DFT results

Calculations on La2Co3PdAs4 (space group P-4m2) with r²SCAN yield a calculated VBM–CBM gap of 0.00 eV.
Calculations on monoclinic TaPt₈Ga₂ (space group C2/m, no. 12) with r²SCAN yield a calculated VBM–CBM gap of 0.00 eV.
Calculations on ScPd2ZnGa2 (space group P-3m1) with r²SCAN yield a calculated VBM–CBM gap of 0.00 eV.
Calculations on orthorhombic CeSbTe (space group Pnma, no. 62) with HSE yield a calculated VBM–CBM gap of 0.00 eV.
Calculations on monoclinic C₁₀H₂N₄O₈Pb₃ (space group C2/c, no. 15) with HSE yield a calculated VBM–CBM gap of 4.19 eV.
With r²SCAN, we obtain for tetragonal Th₄Si₃S (space group I4/mmm, no. 139) a calculated VBM–CBM gap of 0.00 eV.
With HSE, we obtain for tetragonal Ba₂Ir₂GeSi (space group P4mm, no. 99) a calculated VBM–CBM gap of 0.00 eV.
Calculations on orthorhombic La₃Ni₂Ge₃ (space group Cmcm, no. 63) with r²SCAN yield a calculated VBM–CBM gap of 0.00 eV.
With r²SCAN, we obtain for monoclinic Gd₅Tc₂O₁₂ (space group C2/m, no. 12) a calculated VBM–CBM gap of 0.22 eV.
Calculations on NiTe (space group R-3m) with HSE yield a calculated VBM–CBM gap of 0.00 eV.
Calculations on Li5TaO5 (space group C2/m) with GW (G₀W₀@r2SCAN) yield a calculated VBM–CBM gap of 6.38 eV.
Calculations on monoclinic K₂Pt(NO₂)₄Cl₂ (space group P2₁/c, no. 14) with r²SCAN yield a calculated VBM–CBM gap of 2.28 eV.